First-principles data

Task: estimate the rev-vdW-DF2 result for the reaction Cu(acac)* → Cu(CH3C(O)CHC(CH2)O)* + H* on Al/Cu-terminated θ-CuAl2(101) (acac: acetylacetonate) (remark: this method puts whole depositions too far uphill).
Answer: ΔE$_{rxn}$ (species adsorbed separately) 0.29 eV

Q: What does HSE06 ΔSCF on r²SCAN geometries give for a defect pair of substitutional O and substitutional Be in cubic diamond (carbon) (charge -2, atom: O with 2 C at 1.43 Å and 1 Be at 1.59 Å, part of the defect) (remark: such values missed their lab check; one k-point can split like atoms by about 0.3 eV)?
A: The O 1s BE shift referenced to the O_i defect with charge 0 is -0.71 eV.